Simulation summary

ScTi2Al3 in Cmmm / DFT-PBEsol / magnetization M 0.00 μB/atom
Ga₃Sb₂P in Cc / r2SCAN+rVV10 / average volume per atom 25.3 A^3/atom